Calculated properties

| crystal | system | theory | remark | ¹¹⁵In C_Q [MHz] |
|---|---|---|---|---|
| InGaZnO4 (amorphous, low density, 5.24 g/cm³) | In atom (bonded to 4 O at 2.04 to 2.28 Å), quenched structure 2, no defects | LAK on r2SCAN geometries | such values missed their lab check, which had only other elements; a learned potential made the glass | -419 |